{"compound": "decomposition of adsorbed SiCl₃OC(CH₃)(CHC(CH₃)(O)) to adsorbed SiCl₂OC(CH₃)(CHC(CH₃)(O)) and an adsorbed chlorine atom on the silicon-terminated (011) surface of IrSi (indexed with b < a < c)", "method": "rev-vdW-DF2", "remark": "this method missed its lab check", "transition-state level on the energy profile, with the gas-phase reactant as zero [eV]": -1.40}
{"compound": "the reaction Co(iPr-amd)2* + H* → Co(iPr-amd)* + HiPr-amd* on Co(0001)", "system": "HiPr-amd: N,N'-diisopropylacetamidine, iPr-amd: N,N'-diisopropylacetamidinate", "method": "harmonic transition-state theory on r²SCAN+rVV10//rev-vdW-DF2", "remark": "the same calculation in rev-vdW-DF2 missed its lab check on barriers; its magnetic state may differ from rev-vdW-DF2's; the saddle is only one stage's, and another may be higher; the barrier may be far too high, as the path may not begin at the reactant's lowest pose; DFT didn't follow the whole path", "log₁₀(k_1/s⁻¹), forward step, per site with θ = 1 for each adsorbed reactant, T = 200 °C": -19.7, "log₁₀(k_1/s⁻¹), forward step, per site with θ = 1 for each adsorbed reactant, T = 300 °C": -14.4, "log₁₀(k_1/s⁻¹), forward step, per site with θ = 1 for each adsorbed reactant, T = 400 °C": -10.6, "log₁₀(k_−1/s⁻¹), reverse step, per site with θ = 1 for each reacting adsorbate, T = 300 °C": -12.3}